Calculated properties

crystal  symmetry  case  functional  remark  energy of substitution [eV]
Nb3In  Pm-3n  W substituting for Nb, 1 in 24  PBEsol  -  0.55
MgHg$_3$Se$_4$  #215  bromine at the selenium position (Br$_\text{Se}$), 1 out of 16  LDA  doubtful: it includes the strain energy of another functional's geometry  -0.19